[r2SCAN meta-GGA] ordered Si0.5Ge1.5C3 (space group Cm): density ρ = 5.051 g/cm3, ⟨dNN⟩ = 1.734 Å, lattice parameter along the a axis = 10.35 Å, length of lattice vector b = 3.067 Å, cell length c = 7.546 Å, conventional unit cell angle β = 119.2 degrees
[r2SCAN meta-GGA] Sr6LiMgPd6 (space group C2/m): density ρ = 5.499 g/cm3, ⟨dNN⟩ = 2.893 Å, lattice parameter along the a axis = 11.24 Å, length of lattice vector b = 4.414 Å, cell length c = 14.56 Å, conventional unit cell angle β = 90.31 degrees
[r2SCAN+D3(BJ)] Bi4SeS3Cl4 (space group Pm): density ρ = 6.032 g/cm3, ⟨dNN⟩ = 2.735 Å, lattice parameter along the a axis = 7.729 Å, length of lattice vector b = 4.000 Å, cell length c = 10.27 Å, conventional unit cell angle β = 90.60 degrees
[r2SCAN meta-GGA] LuSc3Ge4 (space group Cm): density ρ = 6.372 g/cm3, ⟨dNN⟩ = 2.704 Å, lattice parameter along the a axis = 8.107 Å, length of lattice vector b = 7.584 Å, cell length c = 5.479 Å, conventional unit cell angle β = 111.7 degrees
[r2SCAN meta-GGA] Nb3MoCu2Al6 (space group P3m1): density ρ = 6.218 g/cm3, ⟨dNN⟩ = 2.591 Å, lattice parameter along the a axis = 5.100 Å, cell length c = 7.868 Å, average bond length from Nb to its 16 closest atoms = 2.969 Å, average bond length from Mo to its 16 closest atoms = 2.959 Å
[r2SCAN+D3(BJ)] Ta3TeS (space group Cmcm): density ρ = 11.27 g/cm3, ⟨dNN⟩ = 2.621 Å, lattice parameter along the a axis = 4.739 Å, length of lattice vector b = 18.35 Å, cell length c = 4.761 Å, average bond length from Te to its 5 closest atoms = 2.948 Å
[HSE06 hybrid DFT] BaSb2Ga2O7 (space group R32): density ρ = 4.798 g/cm3, ⟨dNN⟩ = 1.931 Å, lattice parameter along the a axis = 5.527 Å, cell length c = 24.82 Å, average bond length from Ga to its 4 closest atoms = 1.836 Å
[HSE06 hybrid DFT] Ta2RuPdSn2 (space group I-42d): density ρ = 11.42 g/cm3, ⟨dNN⟩ = 2.646 Å, lattice parameter along the a axis = 6.174 Å, cell length c = 12.31 Å, average bond length from Pd to its 8 closest atoms = 2.689 Å
[r2SCAN meta-GGA] Sc4BiTeSe2 (space group I-4m2): density ρ = 5.940 g/cm3, ⟨dNN⟩ = 2.736 Å, lattice parameter along the a axis = 5.742 Å, cell length c = 11.44 Å, average bond length from Te to its 6 closest atoms = 2.931 Å, average bond length from Se to its 6 closest atoms = 2.814 Å
[r2SCAN meta-GGA] Cu4Zn2SiGeSe6Te2 (space group Pm): density ρ = 5.539 g/cm3, ⟨dNN⟩ = 2.404 Å, lattice parameter along the a axis = 6.923 Å, length of lattice vector b = 7.980 Å, cell length c = 6.982 Å, conventional unit cell angle β = 109.2 degrees
[rev-vdW-DF2] SnZnTe2 (space group Pmmn): density ρ = 5.804 g/cm3, ⟨dNN⟩ = 2.846 Å, average bond length from Te to its 4 closest atoms = 2.925 Å
[r2SCAN meta-GGA] Hg4Mg6S2TeSe7 (space group Pm): density ρ = 5.137 g/cm3, ⟨dNN⟩ = 2.570 Å, lattice parameter along the a axis = 7.381 Å, length of lattice vector b = 4.274 Å, cell length c = 17.52 Å, conventional unit cell angle β = 97.99 degrees
[r2SCAN meta-GGA] Si11Ge (space group C2): density ρ = 2.852 g/cm3, ⟨dNN⟩ = 2.374 Å, lattice parameter along the a axis = 8.035 Å, length of lattice vector b = 8.062 Å, cell length c = 6.859 Å, conventional unit cell angle β = 90.29 degrees
[HSE06 hybrid DFT] ordered MgSe0.75S0.25 (space group P-43m): density ρ = 3.004 g/cm3, ⟨dNN⟩ = 2.509 Å, lattice parameter along the a axis = 5.872 Å, average bond length from Se to its 4 closest atoms = 2.565 Å, average bond length from S to its 4 closest atoms = 2.476 Å
[DFT (PBEsol)] FeCo3Pt4Ni6 (space group Pm): density ρ = 13.33 g/cm3, ⟨dNN⟩ = 2.488 Å, lattice parameter along the a axis = 4.510 Å, length of lattice vector b = 2.614 Å, cell length c = 14.50 Å, conventional unit cell angle β = 96.08 degrees
[r2SCAN meta-GGA] ordered Pt3Si0.5Ge0.5 (space group I-42m): density ρ = 17.57 g/cm3, ⟨dNN⟩ = 2.503 Å, average bond length from Ge to its 12 closest atoms = 2.789 Å, average bond length from Si to its 12 closest atoms = 2.782 Å